DFT results

PdNi(112̄0) surface in P6̄m2, 6.6 Å film by MACE-MPA-0 (machine-learned potential) => surface formation energy 1.6 J/m2
PdSi(1 0 1) surface in P4/nmm, 11.3 Å film by LDA (remark: doubtful: it includes the strain energy of another functional's geometry) => surface formation energy 1.7 J/m2
SnGeO4 in P-421m, (100) surface, 4.6 Å film by optB88-vdW (remark: doubtful: it includes the strain energy of another functional's geometry) => surface formation energy 1.0 J/m2
WC-type MoN in P-6m2, (11-20) surface, 4.3 Å film by PBEsol => surface formation energy 2.4 J/m2
ZrNbC2 in R-3m, (11-20) surface, 8.0 Å film by MACE-MPA-0 (machine-learned potential) => surface formation energy 2.9 J/m2
In4GaP2As3 in Imm2, (100) surface, 8.5 Å film by PBE+D3 (remark: doubtful: it includes the strain energy of another functional's geometry) => surface formation energy 0.7 J/m2
B1 ZnO(1 1 0) surface, 6.0 Å film by PBE (remark: doubtful: it includes the strain energy of another functional's geometry) => surface formation energy 1.3 J/m2
Li₂LuCl₅(1 0 0) surface in I4/m, 12.1 Å film by PET-MAD-S 1.6 (machine-learned potential) => surface formation energy 0.4 J/m2
GaAlPSb in P3m1, (11-20) surface, 8.2 Å film by PBEsol+D3(BJ) (remark: doubtful: it includes the strain energy of another functional's geometry) => surface formation energy 0.7 J/m2
B1 BaSe(1 1 0) surface, 13.9 Å film by r²SCAN => surface formation energy 0.7 J/m2
NiH(1 1 0) surface in Fm3̄m, 21.1 Å film by PW91 (remark: doubtful: it includes the strain energy of another functional's geometry) => surface formation energy 1.5 J/m2
CsCl-type LiAg(1 1 0) surface in Pm3̄m, 17.6 Å film by PBE+D3 (remark: doubtful: it includes the strain energy of another functional's geometry) => surface formation energy 1.1 J/m2